Simulation summary

rev-vdW-DF2 run on the reaction MoCl4* → MoCl3* + Cl* on Mo(321) precovered with 5.4 Si per nm², 1.11 nm² cell finished: Mo-Cl bond length in the transition state (breaking bond) = 3.09 Å, modulus of the imaginary harmonic frequency of the transition structure on a rigid slab = 63 cm⁻¹, net Bader charge on the adsorbate in the activated complex = -1.41 e, zero-point vibrational energy correction to the forward reaction barrier = -0.01 eV